First-principles data

According to DFT (LDA), B1 Ni2 in I4/mcm, no. 140 has a mean density of states in a window of roughly ±0.2 eV centred on E_F of 0.622 states/eV per atom.